{"compound": "Cd2OS", "space_group": "I-42d", "method": "r2SCAN + SOC", "remark": "The undoped crystal's own electrons and holes change the coefficient by 10 μV/K or more up to 10¹⁸ per cm³ at 600 K and up to 10¹⁹ at 900 K, and the second set's often at heavier doping and lower temperature too. Those values, of which some even have their sign reversed, hang on the gap, and on giving electrons and holes the same relaxation time. r2SCAN usually makes a gap too narrow. HSE06 gives these bands a gap of 1.33 eV", "intrinsic S at T = 600 K (DOS scattering model) [μV/K]": -515, "intrinsic S at T = 900 K (DOS scattering model) [μV/K]": -323}
{"compound": "AuAsTe", "space_group": "#29", "method": "HSE06 + SOC", "intrinsic S at T = 600 K (DOS scattering model) [μV/K]": -493, "intrinsic S at T = 900 K (DOS scattering model) [μV/K]": -342}